Calculated properties

Task: estimate the rev-vdW-DF2 result for RuCu₂O₅ (space group I4mm) (remark: doubtful).
Answer: cell parameter along the c axis 9.069 angstrom